Calculated properties

formula, system, method, remark, r(As-H) at charge +2 [angstrom], "ω_e of the As-H stretch, charge state +2 [cm⁻¹]", "As-H stretching-mode wavenumber including anharmonicity, charge state +2 [cm⁻¹]", harmonic As-D stretch wavenumber at charge state +2 [cm⁻¹], "anharmonic ν(As-D), q = +2 [cm⁻¹]"
Ge on Ga's site with added H near the interface of Al2O3 on cation-terminated In0.5Ga0.5As(001), "3.6 Å deep in In0.5Ga0.5As, from interface 1 at its cation-terminated top (001) face bordering Al2O3", r²SCAN, one site in one model; the passivant doesn't stay bonded at the defect; this method missed its lab check, 1.510, 2195, 2113, 1563, 1522